Computed values

formula & symmetry & case & functional & remark & ω$_{max}$(Γ) [cm-1] \\
\hline
C$_{10}$H$_4$Br$_2$N$_4$S$_4$ & P2$_1$/c & pressurized to 4 GPa & r2SCAN+D3(BJ) & without LO-TO splitting & 3277 \\
MgTe$_6$Zn$_5$ & P3m1 & - & MACE-MPA-0 (machine-learned potential) & without LO-TO splitting & 260 \\